Compound  Case  Theory  Remark  Surface energy [J/m²]
the (111) surface of monoclinic (P21/c) HfO2  bare, lowest termination found  r²SCAN+rVV10  not checked against measurements  1.73